| Crystal | System | Method | Remark | Result |
|---|---|---|---|---|
| reaction Ru(tmm)(CO)3* → Ru(CH2C(CH)CH2)(CO)3* + H* on Al-terminated RuAl(100) precovered with 1.9 tmm per nm² | 1.61 nm² cell, tmm: trimethylenemethane | harmonic transition-state theory on r2SCAN+rVV10//rev-vdW-DF2 | the same calculation in rev-vdW-DF2 missed its lab check on clean surfaces' barriers; may be too fast, as any rise to the separated fragments isn't counted | log₁₀ of the forward rate constant kf (s⁻¹) at 200 °C 1.2; log₁₀ of the forward rate constant kf (s⁻¹) at 300 °C 3.4 |
| Ir(CH₂CHCH₂)(CO)₃* → Ir(CO)₃* + CH₂CHCH₂* on CO-precovered Ir(111) (5.6 CO/nm²) | surface cell area 1.61 nm² | harmonic transition-state theory on RPBE//rev-vdW-DF2 | a bond is so stretched that an adsorbate may be little more than its pieces; a ligand is bound by another atom than usual; an adsorbed state may be short-lived; the barrier may be far too high, as the path may not begin at the reactant's lowest pose; may be too fast, as any rise to the separated fragments isn't counted | log₁₀ of the forward rate constant kf (s⁻¹) at 200 °C -2.2; log₁₀ of the forward rate constant kf (s⁻¹) at 300 °C 0.5; log₁₀ of the forward rate constant kf (s⁻¹) at 400 °C 2.3 |